Simulation summary

At the DFT-r2SCAN level, Au3PS3 (R3c) shows a computed smallest direct gap of 2.161 eV.
According to mBJ, ferroelectric orthorhombic HfO₂ has a computed smallest direct gap of 6.278 eV. Experiment gives HfO2 (phase not stated) a smallest direct gap of 5.9 eV.
At the DFT-PBE level, In3Sc2AlN6 (P31m) shows a computed smallest direct gap of 1.367 eV.
According to LDA+U, rutile GeO₂ (P4₂/mnm) has a computed smallest direct gap of 1.189 eV. In experiments on it, the band gap is 4.68 eV (rutile).
At the HSE06@PBE level, TaNbO5 (P21/m) (-1.5% biaxial strain in the (001) plane) shows a computed smallest direct gap of 4.006 eV.
According to GW (G₀W₀@PBEsol), α-NaAlO₂ (-2.4% (0001) biaxial strain) has a computed smallest direct gap of 7.673 eV.
At the DFT (LDA) level, ordered Na₀.₅Li₂.₅P (P3m1) (+2% biaxial strain in (0001), no Poisson relaxation) shows a computed smallest direct gap of 1.622 eV.
At the DFT-HSE06 level, Y₂AlN₃ (Immm) shows a computed smallest direct gap of 2.279 eV.